First-principles data

- β-phase ZrF4(-111), ligand transfer F* + Al(CH3)3 → CH3* + AlF(CH3)2, which hands CH3 to a top Zr atom (originally bonded to 6 F), 1.80 nm² cell: ωB97M-V//r2SCAN+rVV10 (remark: r2SCAN+rVV10 missed its lab check on barriers; a higher saddle may lie on the way; a lower path may exist; a more strongly bound state lies off this path) overall barrier including desorption (largest rise from any state to a later one) 1.53 eV
- reaction MoCp2Cl2* + BH2* → MoCp2Cl* + BH2Cl* on Mo(110): r2SCAN+rVV10//rev-vdW-DF2 (remark: the same calculation in rev-vdW-DF2 missed its lab check; further bonds break past the saddle) activation energy relative to the separately adsorbed reactants 1.11 eV